DFT results

[r2SCAN+rVV10] Sn_5 adsorbed on F-covered α-cristobalite SiO2(101) (4.9 F/nm²), lowest form found, unreacted with the surface (remark: this method missed its lab check): −E_form per atom of the adsorbed cluster, relative to isolated adatoms (positive = stable) = 2.27 eV, E_(N−1) + E_1 − E_N (adsorbed clusters and isolated adatom) = 3.00 eV, cohesive energy per atom of the adsorbed cluster, including its bonding to the surface, vs. free atoms (positive = bound) = 2.57 eV, E_frag (3 + 2 atoms, fragments adsorbed) = 3.98 eV
[HSE06+D3(BJ)//r2SCAN+rVV10] a 4-atom Al cluster on bare α-Al2O3(0001), lowest form found, unreacted with the surface (remark: the same calculation in r2SCAN+rVV10 missed its lab check): −E_form per atom of the adsorbed cluster, relative to isolated adatoms (positive = stable) = 0.47 eV, cohesive energy per atom of the adsorbed cluster, including its bonding to the surface, vs. free atoms (positive = bound) = 3.18 eV, E_frag (2 + 2 atoms, fragments adsorbed) = 1.55 eV
[PBEsol] 2-atom Pt cluster on clean Si(100), p(2×2) asymmetric-dimer reconstruction, lowest form found, including any reaction with the surface (remark: the same calculation in r2SCAN+rVV10 missed its lab check; an atom lies within the surface; it reacts with the surface, and a lower structure may well be missing): −E_form per atom of the adsorbed cluster, relative to isolated adatoms (positive = stable) = -0.04 eV
[RPBE] a 2-atom Ru cluster on bare TiN(111), ending in Ti, lowest form found, unreacted with the surface (remark: the same calculation in r2SCAN+rVV10 missed its lab check; the program warned about an electronic state; the slab's magnetism may be an artefact): −E_form per atom of the adsorbed cluster, relative to isolated adatoms (positive = stable) = -0.05 eV, E_(N−1) + E_1 − E_N (adsorbed clusters and isolated adatom) = -0.09 eV